At the r2SCAN ΔSCF on r2SCAN+rVV10 geometries level, an N atom (in C6H19N3OTa; bonded to 2 C and Ta) of the adsorbed product of the step O-Ta(NMe2)4* + H2O → O-Ta(NMe2)3(OH)* + HNMe2 (earlier: Ta(NMe2)5 binds at O-H and loses NMe2 as HNMe2) on hydroxylated hexagonal La2O3(0001), with 10.0 OH per nm² (coverage 0.83 per nm²) (remark: not checked against measurements; one of several forms of this termination; the surface is metastable, as it has a lower form; the product may have lower forms) shows an initial-state component of the N 1s core-level shift (CLS) with respect to N bonded to 2 C and Ta in the free Ta(NMe2)5 molecule, averaged over the 5 such atoms of -1.26 eV.

At the DFT-r2SCAN level, substitutional magnesium on the silicon site adjacent to a silicon-on-nitrogen antisite in β-trisilicon tetranitride (on N bonded to 3 Si at 1.74 Å on average, magnetization 0 μB per cell at charge +3 and 1 μB per cell at charge +2) (remark: it has rearranged away from the named sites; this method missed its lab check) shows a (+2/+3) defect level above the top of the valence band of 1.80 eV and a (+2/+3) defect level below the bottom of the conduction band of 3.19 eV.